Computed values

formula	case	method	r_min(Pb–As), charge state q = +1 [Å]	magnitude of the Pb displacement from its lattice site for defect charge +1 [Å]	r_min(Pb–As), charge state q = -1 [Å]	magnitude of the Pb displacement from its lattice site for defect charge -1 [Å]
luzonite Ga3AlAs4	Pb dopant on a Ga site, ordered phase of the alloy	HSE06	2.64	0.00	2.79	0.49